Computed values

When vanadium tungsten niobium sulfide (VW2NbS8) (P3m1) ((0001)-plane biaxial strain: +2.25%, cell clamped out of plane) is calculated with vdW-DF2, the highest spin magnetic moment among all atomic sites is 0.884 μ_B.